Simulation summary

aqueous [Ce(H3SiO4)2(OH)(H2O)4], distorted capped trigonal prismatic, doublet, ligand bound by 2 O, protonated at O ×6; ligand, in any protonation state: silicate
functional: ωB97M-V/SMD//B3LYP-D4 with no outer waters
partial charge on Ce from IAO population analysis: 1.37 e
avg. IAO charge on a bound H₃SiO₄ ligand: -0.67 e
intrinsic atomic orbital (IAO) charge of the hydroxo ligand: -0.51 e
average IAO charge per water ligand: 0.12 e
maximum hydrogen IAO charge: 0.425 e
N_α − N_β on Ce: 1.01